{"formula": "BaNd2BeO5", "sg": "P21/c, monoclinic", "xc": "r2SCAN meta-GGA", "magnitude of C_Q(Be) [MHz]": 0.237, "highest ν_NQR(Be) [MHz]": 0.131}
{"formula": "Sc2NbRu3", "sg": "Cmmm, orthorhombic", "xc": "r2SCAN meta-GGA", "magnitude of C_Q(Nb) [MHz]": 19.0, "highest ν_NQR(Nb) [MHz]": 3.14}